## Fe10O11F9 (space group Pm)
r2SCAN+U results
electron effective mass: 4.10 m_e

## C$_{14}$H$_{20}$O$_{2}$ (space group P-1)
r2SCAN+rVV10 results
electron effective mass: 5.30 m_e